[r2SCAN+rVV10] orthorhombic RbTlCrO4 in Pnma: heat of formation = -1.87 eV atom⁻¹
[r2SCAN] hexagonal CsNbMoN4 in P63: heat of formation = -0.73 eV atom⁻¹
[r2SCAN+rVV10] Y6PtBr10 in P-1: heat of formation = -1.90 eV atom⁻¹
[r2SCAN] orthorhombic Cs2GeBrCl3 in Aem2: heat of formation = -1.65 eV atom⁻¹
[r2SCAN+rVV10] tetragonal NaAgIn4Pb in P4/mmm: heat of formation = -0.06 eV atom⁻¹
[r2SCAN] cubic SrCaNH in F-43m: heat of formation = -0.84 eV atom⁻¹
[r2SCAN] Na2ZrHg3 in P4/mmm: heat of formation = -0.19 eV atom⁻¹
[r2SCAN] orthorhombic CsCN in Pmmn: heat of formation = -0.37 eV atom⁻¹; vs observed: CsCN (Pm-3m): formation enthalpy -121 kJ/mol, or -0.418 eV/atom (298.15 K)
[r2SCAN+rVV10] tetragonal NaBF4 in I41/a: heat of formation = -3.19 eV atom⁻¹; vs observed: NaBF4 (Cmcm): formation enthalpy -1844.7 kJ/mol (298 K)
[r2SCAN+rVV10] rhombohedral TiGeF6 in R-3: heat of formation = -3.07 eV atom⁻¹
[r2SCAN] cubic Sr2Pd in Pa-3: heat of formation = -0.43 eV atom⁻¹
[r2SCAN+rVV10] trigonal LiMg3InTe4 in P3m1: heat of formation = -0.87 eV atom⁻¹
[r2SCAN+U] cubic RbBaCoF6 in F-43m: heat of formation = -3.10 eV atom⁻¹
[r2SCAN+rVV10] MgRhH2 in P4/mmm: heat of formation = -0.41 eV atom⁻¹
[r2SCAN] Rb2Al2Sb2O7 in P-3m1: heat of formation = -2.33 eV atom⁻¹
[HSE06] Li2CuBN2 in P42/mnm: heat of formation = -0.59 eV atom⁻¹